Computed values

methyl-terminated amorphous SiO2 with residual OH (2.8 Si-CH3 and 1.4 OH per nm²), a model of SiOCH, reaction O-H* + APTES → O-Si(OEt)2(C3H8N)* + EtOH (APTES = (3-aminopropyl)triethoxysilane), 1.45 nm² cell, gas at 10 Pa by transition-state theory on optB88-vdW//r2SCAN+rVV10 (remark: r2SCAN+rVV10 missed its lab check on sticking probabilities; one patch of a glass that a learned potential made; the slab may have a lower form) → Arrhenius activation energy of the reaction from the adsorbed state (250 °C) 1.13 eV, log10 of the rate constant of the reaction from the adsorbed state in s⁻¹ (250 °C) 0.3, log10 of the reverse rate constant in s⁻¹ (250 °C) 3.4, log10 of the reaction probability per collision (250 °C) -5.9